Simulation summary

LiYMo3O8 (space group P3m1, #156), point defect V_Mo^{0}, 26-atom cell, from the pure elements
functional: mBEEF
remark: doubtful: it includes the strain energy of another functional's geometry
formation energy: 3.81 eV

In3GaSeS3 (space group Pm, #6), point defect V_S^{0} (next to 3 In), 32-atom cell, from the pure elements
functional: r²SCAN
formation energy: 2.48 eV

Ti2Ru2NiAl (space group P3m1, #156), point defect V_Ru^{0} (next to 2 Al, 3 Ni, 3 Ru and 6 Ti), 36-atom cell, from the pure elements
functional: SevenNet-l3i5 (machine-learned potential)
formation energy: 2.24 eV

Sr2SnSb2 (space group P4/mbm, #127), point defect V_Sn^{0}, 30-atom cell, from the pure elements
functional: r²SCAN
remark: doubtful
formation energy: -0.26 eV